{"formula": "Mo(110) surface with a 1/2 ML (2×1) oxygen overlayer in threefold sites", "case": "surface Mo atom (bonded to O and 10 Mo, and to O of the adsorbate; 1.1 Å below the adsorbate-free surface's top heavy atom) beside intact adsorbed tBuCOOH, coverage 0.89 per nm²", "xc": "RPBE ΔSCF on r2SCAN+rVV10 geometries", "remark": "its lab check passed, but had no case like this", "Mo 3d5/2 core-level binding energy relative to EF (calibrated against one experimental peak) [eV]": 228.15, "Mo 3d5/2 relative binding energy (substrate line set to zero) [eV]": 0.25}